## a-GaZnO (Ga:Zn = 1:2), Ga atom (bonded to 4 O; 3.79 Å from the defect) at an O vacancy (charge 0; the missing O was bonded to 3 Ga; nearest metals Ga at 1.4 Å, Ga at 1.7 Å, Ga at 2.4 Å, Zn at 3.4 Å and Zn at 3.7 Å)
HSE06 on r²SCAN geometries results
remark: such values missed their lab check; a learned potential made the glass; includes a lasting rearrangement of the glass
quadrupole interaction constant C_Q of the ⁷¹Ga nucleus: 26.2 MHz

## gas-phase dissociation Cu(allyl)2 → Cu(allyl) + allyl
CCSD(T)//ωB97X-D3(BJ) results
remark: not checked against measurements
ΔE_diss(0 K): 1.68 eV

## perovskite BaTiO3 with 6 Pb for Ba in 8 formula units, one quasi-random cell, stress-free, space group P4mm, pseudocubic axes a ≤ b ≤ c
PBEsol on r²SCAN+rVV10 geometries results
remark: this method missed its lab check
electronic dielectric constant along a: 7.05
ion-clamped dielectric constant along b: 7.05
c-axis electronic dielectric constant: 6.42

## SiH3N(CH3)2 adsorbed on Si-terminated PtSi(011) (axes b < a < c) precovered with 3.8 CH3 per nm², 1.58 nm² cell
rev-vdW-DF2 results
sum of net atomic Bader charges over the adsorbate: -0.04 e
work function change upon adsorption, ΔΦ: -0.66 eV
highest-frequency harmonic mode of the adsorbate: 3061 cm-1

## cubic AlSc (Pm-3m, no. 221), freestanding [111]-oriented nanowire, 0.58 nm in diameter,, 8 atoms per repeat, as Al4Sc4
RPBE on rescaled r²SCAN geometries results
remark: partly reconstructed from the ideal cut
N(EF): 0.737 states/(eV atom)

## monolayer PtSe2 on a polar monolayer of α-In2Se3-type In2Te3, 2×2 on √3×√3 cells, rotated by 30°, the polar layer strained to fit, as the polar layer's dipole switches from away from PtSe2 to toward it
rev-vdW-DF2 with spin-orbit coupling results
remark: not checked against measurements
change in the interlayer electrostatic potential offset (mean over PtSe2 atoms minus mean over polar-layer atoms): 0.715 V

## bare anatase TiO2(101), Si atom (bonded to H and 3 C) of intact adsorbed SiHMe3, coverage 0.86 per nm²
HSE06 ΔSCF on r²SCAN+rVV10 geometries results
remark: its lab check passed, but had no case like this
Si 2p3/2 BE (vs. E_vac of the adsorbate-free surface, one-point calibration to experiment): 105.92 eV

## a-InGaO (In:Ga = 2:1), In atom (with a share of the trapped electrons; neighbours O at 2.07, 2.19, 2.25, 2.29 and 2.43 Å; nearest metal In at 2.86 Å; 2.15 Å from the defect) at an O vacancy holding one H (charge -1; as H on metal; the missing O was bonded to 3 In and 1 Ga; nearest metals In at 1.9 Å, Ga at 2.1 Å, In at 2.1 Å, In at 2.6 Å and In at 3.3 Å)
LAK on r²SCAN geometries results
remark: such values missed their lab check, which had only other elements; a learned potential made the glass; the structure isn't a minimum in HSE06; it may ionize in a larger cell; metals trap two of the electrons, and in HSE06 such forms are almost never as stable as charge +1
¹¹⁵In quadrupolar coupling constant C_Q: -233 MHz
asymmetry parameter of the nuclear quadrupole interaction: 0.74

## N dangling bond + H, backed by two Si, near the interface of Si3N4 on polar Al0.25Ga0.75N faces, 2.8 Å into the amorphous Si3N4 from interface 1, the metal face, (0001), of Al0.25Ga0.75N against Si3N4
r2SCAN results
remark: one site in one model; a lower structure may be missing; not checked against measurements
passivation energy ΔE_pass w.r.t. molecular H2 at EF − E_VBM = Eg/2 in Al0.25Ga0.75N (< 0 if exothermic): -1.94 eV

## α-cristobalite SiO2(101) with 4.9 single silanols per nm², band of the O-H stretch of weakly hydrogen-bonded OH bonded to Si (2 modes per cell) at the reacting site after the step In-O-H* + HfCl4 → In-O-HfCl3* + HCl (earlier: InMe3 binds at O-H and loses Me as CH4, then H2O replaces the grafted group's Me with OH, releasing CH4 (twice)), 1.6 nm² cell
r²SCAN+rVV10 results
remark: such values missed their lab check in r2SCAN+rVV10; the product may have lower forms; rough for a hydrogen-bonded group
anharmonicity-corrected wavenumber (Morse model): 3569 cm-1

## m-ZrO2, substitutional Ti impurity at the Zr site neighboring a substitutional N impurity at the O site, charge 0, spin 1/2, on the O site with 3 Zr at a mean 2.09 Å, about C1 symmetry, nucleus: Zr with 6 O at 2.03 to 2.28 Å and 1 N at 2.24 Å, 2.24 Å from the atom with the most spin
DD-PBE0 on HSE06 geometries results
remark: hardly checked against measurements for such a metal; this charge is never the stable one; the isotropic part lacks core polarization
anisotropic component (A∥ − A_iso)/2 of the ⁹¹Zr hyperfine tensor: -0.46 MHz

## YAG (Y3Al5O12) (Ia-3d), Ba on Y's site
DD-RSH-CAM results
remark: a lower state may be missing; a further charge may be stable; this method missed its lab check
maximum stable charge state, q_max: 1 e
lowest stable net charge: -1 e

## SiO2 on polar 4H-SiC surfaces, O atom (bonded to 2 Si at 1.65 to 1.69 Å with an angle of 144°; 1.1 Å from the defect's centre; 0.4 Å into the 4H-SiC from the interface at the Si face (0001) of 4H-SiC) at a C vacancy (charge 0; 1.3 Å into the 4H-SiC from the interface at the Si face (0001) of 4H-SiC) in a stack
r²SCAN ΔSCF on HSE06 geometries results
remark: atoms' shifts narrowly missed their lab check; one small model of the interface; atoms move off their sites; includes this model's interface dipole
ΔEB(O 1s) referenced to the average line position inside the a-SiO2 layer without the defect: -0.85 eV

## borosilicate glass with a 4:15 molar ratio of boron to silicon (model composition Si30B8O72), one CO2 molecule, at one cell's lowest site, centred 2.67 Å from the nearest atom of the undisturbed glass, closest contact O to B 2.75 Å
r²SCAN on r²SCAN+rVV10 geometries results
remark: not checked against measurements; the glass is a bond-switching model; a lower site may be missing
energy of solution from the gas phase (negative if energetically favourable): -0.15 eV

## beta-Si3N4 (P6_3/m, no. 176), substitutional Ti impurity at the Si site neighboring a substitutional C impurity at the Si site, charge +1, spin 1/2, about C1 symmetry, nucleus: N with 2 Si at 1.72 Å and 1 Ti at 1.88 Å, 2.77 Å from the atom with the most spin
PBEsol on HSE06 geometries results
¹⁴N isotropic hyperfine coupling constant: 5.66 MHz
¹⁴N anisotropic hyperfine constant b (A∥ = a + 2b): 5.35 MHz
¹⁴N NQCC: 0.68 MHz
net unpaired spin inside the atomic Voronoi polyhedron: 0.103 electrons

## amorphous mixed oxide of indium, gallium and zinc in the atomic proportions 3:1:1, In atom (bonded to 5 O; to 6 O without the defect; 2.24 Å from the defect) at an O vacancy with one H 2.9 Å away (charge -1; as H on metal; the missing O was bonded to 2 In, 1 Ga and 1 Zn; the metals nearest to the vacant site are Ga at 1.4 Å, In at 2.0 Å, In at 2.2 Å, Zn at 2.4 Å and Ga at 3.2 Å)
r2SCAN results
remark: not checked against measurements; a learned potential made the glass; the structure isn't a minimum in HSE06; it may ionize in a larger cell; metals trap two of the electrons, and in HSE06 such forms are almost never as stable as charge +1; without the cell's charged background, about 0.2 eV higher per unit of positive charge; with the core hole its sign may differ
initial-state contribution to the In 1s binding energy shift from the average over In atoms in the defect-free film: 0.39 eV
initial-state chemical shift of the In 1s XPS binding energy from the same atom's defect-free value: 0.05 eV